First-principles data

formula & case & functional & remark & result \\
\hline
[MoO3(C2H4NO2)(H2O)]⁻ + C2H5NO2 = [MoO3(C2H4NO2)(C2H5NO2)]⁻ + H2O (aqueous) & ligand, in any protonation state: glycinate & DLPNO-CCSD(T)/CBS//B3LYP-D4 plus ωB97M-V/SMD solvation with no outer waters & not checked against measurements, and ωB97M-V/SMD's mean absolute error on binding constants is 8.1 log units & log K_eq at 25 °C 0.4 \\
[WO2(OH)2(H2O)2](aq) + H2O2(aq) = [WO(O2)(OH)2(H2O)2](aq) + H2O & ligand, in any protonation state: peroxide & r2SCAN-D4/SMD//B3LYP-D4 with no outer waters & not checked against measurements, and ωB97M-V/SMD's mean absolute error on binding constants is 8.1 log units & log K_eq at 25 °C 4.2 \\
the aqueous equilibrium [MoOF3(OH)(H2O)] + HF ⇌ [MoOF4(H2O)] + H2O & - & LC-ωPBE-D3(BJ)/SMD//B3LYP-D4 with no outer waters & not checked against measurements, and ωB97M-V/SMD's mean absolute error on binding constants is 8.1 log units & log K_eq at 25 °C 1.7 \\
aqueous equilibrium [Si(C6H4O2)(OH)3]⁻ + C6H6O2 ⇌ [Si(C6H4O2)2(OH)]⁻ + 2 H2O & ligand, in any protonation state: catecholate & PBE0-D3(BJ)/SMD//B3LYP-D4 with no outer waters & not checked against measurements, and ωB97M-V/SMD's mean absolute error on binding constants is 8.1 log units & log K_eq at 25 °C 4.8 \\
the aqueous equilibrium [SiO2(OH)2]²⁻ + C4H6O5 ⇌ [Si(C4H3O5)(OH)3]²⁻ + H2O & ligand, in any protonation state: L-malate & ωB97M-V/C-PCM//B3LYP-D4 with no outer waters & not checked against measurements, and ωB97M-V/SMD's mean absolute error on binding constants is 8.1 log units & log K_eq at 25 °C 30.4 \\
the aqueous equilibrium [NbO(OH)3(H2O)2] + C4H6O6 ⇌ [Nb(C4H4O6)(OH)3(H2O)] + 2 H2O & ligand, in any protonation state: L-tartrate & LC-ωPBE-D3(BJ)/SMD//B3LYP-D4 with no outer waters & not checked against measurements, and ωB97M-V/SMD's mean absolute error on binding constants is 8.1 log units & log K_eq at 25 °C 7.5 \\
the aqueous equilibrium [NbO(OH)4(H2O)]⁻ + H3PO4 ⇌ [NbO(HPO4)(OH)2(H2O)]⁻ + 2 H2O & ligand, in any protonation state: phosphate & ωB97M-V/SMD//B3LYP-D4 with 12 explicit outer waters & not checked against measurements, and ωB97M-V/SMD's mean absolute error on binding constants is 1.8 log units & log K_eq at 25 °C 4.6; standard Gibbs energy of reaction (Δ_rG°) at 25 °C -26.4 kJ mol⁻¹ \\
the aqueous equilibrium [WO2(OH)2(H2O)2] + H3PO4 ⇌ [WO2(H2PO4)(OH)(H2O)2] + H2O & ligand, in any protonation state: phosphate & DLPNO-CCSD(T)/CBS//B3LYP-D4 plus ωB97M-V/SMD solvation with no outer waters & not checked against measurements, and ωB97M-V/SMD's mean absolute error on binding constants is 8.1 log units & log K_eq at 25 °C 3.7 \\
the aqueous equilibrium [CrO2(OH)2] + H4SiO4 ⇌ [CrO2(H3SiO4)(OH)] + H2O & ligand, in any protonation state: silicate & PBE0-D3(BJ)/SMD//B3LYP-D4 with no outer waters & not checked against measurements, and ωB97M-V/SMD's mean absolute error on binding constants is 8.1 log units & log K_eq at 25 °C -0.9 \\
binding of neutral C2H4O3 to [Ti(OH)4(H2O)2] in water yielding [Ti(C2H3O3)(OH)3(H2O)] and 2 H2O & ligand, in any protonation state: glycolate & ωB97M-V/SMD//B3LYP-D4 with 12 explicit outer waters plus a DLPNO-CCSD(T) correction found without them & not checked against measurements, and ωB97M-V/SMD's mean absolute error on binding constants is 1.8 log units & log K_eq at 25 °C 12.7 \\
[Si(C2O4)(OH)3]⁻ + C2H2O4 = [Si(C2O4)2(OH)(H2O)]⁻ + H2O (aqueous) & ligand, in any protonation state: oxalate & LC-ωPBE-D3(BJ)/SMD//B3LYP-D4 with no outer waters & not checked against measurements, and ωB97M-V/SMD's mean absolute error on binding constants is 8.1 log units & log K_eq at 25 °C 4.2 \\
[MoO4]2- + H4SiO4 = [MoO3(H2SiO4)]2- + H2O (aqueous) & ligand, in any protonation state: silicate & LC-ωPBE-D3(BJ)/SMD//B3LYP-D4 with no outer waters & not checked against measurements, and ωB97M-V/SMD's mean absolute error on binding constants is 8.1 log units & log K_eq at 25 °C -2.8 \\